DFT results

r2SCAN+rVV10 gives (3-dimethylaminopropyl)dimethylindium adsorbed on hydroxylated bixbyite In2O3(111), with 3.4 bridging OH per nm² (non-dissociative adsorption, θ = 0.56 nm⁻²) (remark: partly dissociated, with a bond stretched by over 18%; electrons probably enter the slab's conduction band, so it's sensitive to the cell and method; a bond of the surface opens) a nonlocal dispersion term of the adsorption energy of -0.70 eV.
r2SCAN+rVV10 gives clean AlN(10-10) with adsorbed F2 (coverage 1.08 per nm², reacted: split into 2 × F (on Al), 1 F-F bond opened) a nonlocal dispersion term of the adsorption energy of -0.10 eV.
r2SCAN+rVV10 predicts that HBr adsorbed on bare TaC(100) (coverage 0.78 per nm², reacted: split into Br (on Ta) and H (on Ta), 1 Br-H bond opened) has a nonlocal dispersion term of the adsorption energy of -0.17 eV.
r2SCAN+rVV10 gives ZnEt2 adsorbed on bare Re(0001) (coverage 0.95 per nm², reacted: split into ZnC2H5 (on Re) and C2H5 (on Re), 1 Zn-C bond opened) a nonlocal dispersion term of the adsorption energy of -0.68 eV.